Computed values

With r2SCAN meta-GGA, we obtain for a neutral In vacancy in InGaAs2 [I-42d] (remark: unsure) a change of the net moment by a vacancy of 0.00 μB.
Calculations on Mo₂N₁₁NaSc₂Ti₆ [R-3m, rhombohedral] with r2SCAN meta-GGA yield a density of 5.54 g/cm³, an energy above competing phases of 70 meV/atom, a cohesive energy of 6.16 eV/atom and a states at Fermi level of 0.31 per eV per atom.
With r2SCAN meta-GGA, we obtain for Co₃Ga₂Ge₂ [Cmmm, orthorhombic] a volume of 12.9 Å³ per atom.
With r2SCAN+rVV10, we obtain for RbLiScHfO3N [Pmma] a density of 6.19 g/cm³, an energy above competing phases of 87 meV/atom and a cohesive energy of 6.00 eV/atom.